Calculated properties

compound, space group, case, method, remark, result
NbMo2Te6, C2/m, -, HSE06, doubtful, DOS near EF (about ±0.2 eV) 0.175 states/eV per atom
Hf3Cr2C2N3, I4mm, -, MS1, -, DOS near EF (about ±0.2 eV) 0.185 states/eV per atom; spin polarisation near the Fermi level 19.33 %; largest on-site spin moment 2.832 μB
Ta5Rh, "Cmmm, orthorhombic", -, r2SCAN, -, DOS near EF (about ±0.2 eV) 0.691 states/eV per atom
Zr3N, "P6_322, hexagonal", constrained to the Ti3N lattice, r²SCAN-L, -, DOS near EF (about ±0.2 eV) 0.971 states/eV per atom